Computed values

A Ca substitutional on Hf paired with a C substitutional on O (Ca_Hf–C_O) in monoclinic hafnium(IV) oxide in P2₁/c (charge -1, spin 1/2, on the O site with 3 Hf at a mean 2.08 Å, about C1 symmetry, nucleus: O with 3 Hf at 2.05 to 2.09 Å, 2.76 Å from the atom with the most spin) was studied in r2SCAN on HSE06 geometries (remark: the sign means little, as η is near 1), where its nuclear quadrupole coupling constant of ¹⁷O equals -0.75 MHz.
Within hybrid DFT (HSE06), Al on Zr's site next to N on O's site in monoclinic ZrO2 in P21/c (charge +3, spin 1/2, on the O site with 3 Zr at a mean 2.09 Å, about C1 symmetry, nucleus: O with 1 Al at 1.84 Å and 3 Zr at 2.21 to 2.28 Å, 2.63 Å from the atom with the most spin) (remark: the sign means little, as η is near 1) is found to have a nuclear quadrupole coupling constant of ¹⁷O of 1.07 MHz and a η of 0.91.
Within r2SCAN on HSE06 geometries, a Ni substitutional on Hf (Ni_Hf) in hafnon (hafnium(IV) silicate) (charge 0, spin 1, about C1 symmetry, nucleus: O with 1 Si at 1.62 Å, 1 Ni at 2.12 Å and 1 Hf at 2.17 Å, 2.12 Å from the atom with the most spin) is found to have a nuclear quadrupole coupling constant of ¹⁷O of 3.38 MHz and a site spin magnetisation (Voronoi-cell integration) of 0.034 electrons.
A S substitutional on O paired with a Hf substitutional on Si (S_O–Hf_Si) in α-quartz silicon(IV) oxide (charge -1, spin 1/2, about C1 symmetry, nucleus: O with 2 Si at 1.61 to 1.62 Å, 3.39 Å from the atom with the most spin) was studied in r2SCAN on HSE06 geometries (remark: this charge is never the stable one), where its nuclear quadrupole coupling constant of ¹⁷O equals -5.15 MHz and its site spin magnetisation (Voronoi-cell integration) equals 0.028 electrons.